Computed values

RbSc2Ti3N6 (P-3m1) / r2SCAN, for its lowest face / work function Φ: 2.46 eV
RbZr₄O₂N₃ (P-3m1, No. 164) / r2SCAN, for its lowest face / work function Φ: 2.62 eV
cesium zirconium nitride (CsZr₄N₅) (R-3m, No. 166) / r2SCAN, for its lowest face / work function Φ: 2.18 eV